First-principles data

formula  symmetry  theory  remark  static dielectric constant ε_0
barium sulfide BaS3  Aea2  GGA-PBEsol  doubtful  10